First-principles data

[DFT (PBEsol)] BaAlGaO4 [P1]: static dielectric constant = 11.8
[r2SCAN meta-GGA] t-zirconia: average ε∞ = 5.075, zero-frequency electronic refractive index (directional average) = 2.253, optical birefringence (extraordinary minus ordinary) = -0.132; vs measured: electronic permittivity = 4.9 (tetragonal, orientation average); ZrO2 (baddeleyite, P21/c): size of the birefringence = 0.07 (single crystal, at 589 nm); ZrO2 (tetragonal, P42/nmc): refractive index = 2.05 (film, visible region, approximate)
[r2SCAN meta-GGA] orthorhombic strontium peroxide (SrO2) [Cmcm], +2% biaxial strain parallel to (001), zero out-of-plane strain: calculated energy gap = 2.92 eV
[LC-ωPBE] rhombohedral CaMnSi2O6 [R-3], uniaxial [11-20] strain of -3%: highest spin moment of any atom = 4.453 μ_B, strain energy = 4.143 meV/atom, longitudinal stress in uniaxial tension (+) or compression (−) = -3.418 GPa